Q: What does DFT (r2SCAN) give for trigonal Np2AsON (P3m1)?
A: The states at the Fermi level per eV per atom of its element (Np 6d) is 0.020, the states at the Fermi level per eV per atom of its element (Np 5f) is 0.37, the states at the Fermi level per eV per atom of its element (As 4s) is 0.00, the states at the Fermi level per eV per atom of its element (As 4p) is 0.071, the states at the Fermi level per eV per atom of its element (O 2p) is 0.007 and the states at the Fermi level per eV per atom of its element (N 2p) is 0.010.

Q: What does r2SCAN+rVV10 give for Sr2La4Bi3N2 (I4/mmm)?
A: The reflectance (450 nm) is 41 %, the reflectance (550 nm) is 33 %, the reflectance (633 nm) is 33 % and the reflectance (650 nm) is 32 %.

Task: estimate the DFT (r2SCAN) result for hexagonal TbPtIn (P-62m).
Answer: mean Bader charge (Tb) 1.62 e, mean Bader charge (Pt) -1.73 e and mean Bader charge (In) 0.11 e

Task: estimate the DFT (r2SCAN) result for trigonal RaMgCr2O8 (P-3m1).
Answer: electron mass (in the ab plane) 5.1 m_e and electron mass (along c) 7.5 m_e

Task: estimate the r2SCAN+U result for monoclinic Cs2U3(HPO3)4(PO4)2 (C2/m).
Answer: shear modulus 13.8 GPa, Young's modulus 36.3 GPa, Poisson ratio 0.32, density 4.48 g/cm³, hydrostatic bulk modulus 26.6 GPa and universal anisotropy index 3.2

Q: What does DFT (r2SCAN) give for Ba2Sr7 (P-3m1) (remark: metallic, and in good metals electrons carry most of the heat)?
A: The bulk over shear modulus is 1.72, the longitudinal sound speed is 2.72 km/s, the transverse sound speed is 1.56 km/s, the mean sound speed is 1.73 km/s, the Debye temperature is 133 K and the minimum lattice thermal conductivity is 0.22 W/(m K).

Task: estimate the DFT (r2SCAN) result for monoclinic TmHfF7 (P2_1).
Answer: formation energy -4.28 eV/atom

Task: estimate the DFT (r2SCAN) result for monoclinic Ca2Pd6Sn (C2/m).
Answer: electrons per atom (filled shells, Pd 4d) 9.5, band centre from the Fermi level (filled shells, Pd 4d) -2.75 eV, electrons per atom (filled shells, Sn 5s) 1.4, band centre from the Fermi level (filled shells, Sn 5s) -8.18 eV, electrons per atom (filled shells, Sn 5p) 2.8 and band centre from the Fermi level (filled shells, Sn 5p) -3.65 eV

Q: What does DFT (r2SCAN) give for Ba5Mg4Zn4 (I4/m)?
A: The unscreened plasma energy of free electrons is 2.31 eV, the least unscreened plasma energy over polarisations is 1.83 eV, the lowest plasmon is 9.12 eV, the plasmonic quality −ε1/ε2 at 633 nm is 0.60, the sunlight absorbed by an opaque piece is 36 % and the daylight through a 10 nm film is 35 %.

Q: What does DFT (r2SCAN) give for Ba2CuIO6 (I4/mmm)?
A: The nearest neighbours (I–O) is 1.94 Å, the nearest neighbours (Cu–O) is 2.13 Å and the nearest neighbours (Ba–O) is 2.90 Å.

Task: estimate the DFT (r2SCAN) result for orthorhombic In3AlF6 (Fmmm).
Answer: volume 17.1 Å³/atom

Q: What does r2SCAN+U give for tetragonal Sr3V5O12 (I4_1/acd)?
A: The electron density of states mass is 9.1 m_e, the effective density of conduction states at 300 K is 6.9e+20 per cm³, the distance to the next conduction band of its spin is 0.00 eV, the distance to the conduction bottom of the other spin is 1.03 eV, the hole mass is 10 m_e and the hole density of states mass is 8.1 m_e.

Q: What does DFT (r2SCAN) give for hexagonal Zr6CuSe2 (P-62m)?
A: The field gradient Vzz (Cu) is -2.85 ×10²¹ V/m², the field gradient's asymmetry (Cu) is 0.00, the quadrupole coupling size (Cu) is 15.2 MHz, the highest NQR line (Cu) is 7.58 MHz, the field gradient Vzz (Se) is -2.21 ×10²¹ V/m² and the field gradient's asymmetry (Se) is 0.00.

Q: What does DFT (r2SCAN) give for monoclinic Ca3MgPa2N6 (C2/m)?
A: The nearest neighbours (Pa–N) is 2.15 Å, the nearest neighbours (Mg–N) is 2.33 Å and the nearest neighbours (Ca–N) is 2.44 Å.

Q: What does DFT (r2SCAN) give for HgCrSeO6 (C2)?
A: The formation energy is -1.05 eV/atom.

Q: What does DFT (r2SCAN) give for orthorhombic BaNi2In5 (Immm)?
A: The mean Bader basin volume (Ba) is 28.0 Å³, the mean Bader basin volume (Ni) is 17.6 Å³ and the mean Bader basin volume (In) is 24.0 Å³.

Task: estimate the r2SCAN+U shifted to the HSE06 gap result for tetragonal Li2VF6 (P4_2/mnm).
Answer: onset of direct absorption at 1 per μm 3.62 eV, calculated onset above band gap 0.17 eV, onset of direct absorption at 10 per μm 6.18 eV, direct absorption at 589 nm 0.00 per μm and efficiency of an ideal solar cell 0.5 μm thick by direct absorption 0.4 %

Task: estimate the DFT (r2SCAN) result for monoclinic NbNi2Pt6 (C2/m).
Answer: quadrupole coupling size (Ni) 21.1 MHz and highest NQR line (Ni) 11.0 MHz

Q: What does DFT (r2SCAN) give for YSc2Ga9 (P4/mmm)?
A: The field gradient Vzz (Y) is 1.94 ×10²¹ V/m², the field gradient's asymmetry (Y) is 0.00, the field gradient Vzz (Sc) is -0.48 ×10²¹ V/m², the field gradient's asymmetry (Sc) is 0.00, the quadrupole coupling size (Sc) is 2.54 MHz and the highest NQR line (Sc) is 0.543 MHz.

Q: What does hybrid DFT (HSE06) give for triclinic Li2AgIrCl8 (P-1)?
A: The calculated band gap is 0.22 eV.

Task: estimate the r2SCAN+rVV10 result for trigonal KMgIrCl6 (P-31c).
Answer: distance to the next valence band 0.00 eV

Q: What does DFT (r2SCAN) give for tetragonal Rh2NiSn (I4/mmm)?
A: The magnetisation is 0.30 T and the spin polarisation at Fermi level is -51 %.
As measured, Rh2NiSn (L2_1 Heusler, Fm-3m) has a saturation moment per atom of 0.15 μB (4.2 K, in 66 kOe field).

Task: estimate the r2SCAN+rVV10 result for rhombohedral BiSb3 (R-3m).
Answer: states at the Fermi level per eV per atom of its element (Bi 6s) 0.012, states at the Fermi level per eV per atom of its element (Bi 6p) 0.090, states at the Fermi level per eV per atom of its element (Sb 5s) 0.012 and states at the Fermi level per eV per atom of its element (Sb 5p) 0.051

Task: estimate the DFT (r2SCAN) result for orthorhombic PTeO5 (Pnma).
Answer: states at the Fermi level 0.090 per eV per atom

Task: estimate the DFT (r2SCAN) result for monoclinic Ca2CuWO6 (P2_1/c).
Answer: nearest neighbours (W–O) 1.91 Å, nearest neighbours (Cu–O) 1.93 Å and nearest neighbours (Ca–O) 2.32 Å

Task: estimate the DFT (r2SCAN) result for orthorhombic Y2SiO4Se (Pbcm).
Answer: volume 14.1 Å³/atom

Q: What does DFT (r2SCAN) give for monoclinic Bi4(Te2O10)(IO3)2Cl2 (Cc)?
A: The nearest neighbours (I–O) is 1.80 Å, the nearest neighbours (Te–O) is 1.89 Å, the nearest neighbours (Bi–O) is 2.22 Å and the nearest neighbours (Bi–Cl) is 2.81 Å.

Q: What does r2SCAN+rVV10 give for La4Ir2Se (R-3m)?
A: The formation energy is -1.13 eV/atom.

Q: What does DFT (r2SCAN) give for hexagonal Zr3Rh2In3 (P-62m)?
A: The nearest neighbours (Zr–Rh) is 2.78 Å and the nearest neighbours (Rh–In) is 2.93 Å.

Q: What does DFT (r2SCAN) give for hexagonal Pt2B (P6_3/mmc)?
A: The states at Fermi level with spin-orbit coupling is 0.61 per eV per atom and the cohesive energy with spin-orbit coupling is 5.66 eV/atom.

Task: estimate the r2SCAN+rVV10 result for Tb6Br7 (C2/m).
Answer: net moment without 4f moments 0.00 μB per formula unit

Task: estimate the DFT (r2SCAN) result for SrZn11 (I41/amd).
Answer: interband ε2 (0.5 eV) 53, interband ε2 (0.75 eV) 56, interband ε2 (1 eV) 53, interband ε2 (1.25 eV) 57, interband ε2 (1.5 eV) 60 and interband ε2 (2 eV) 46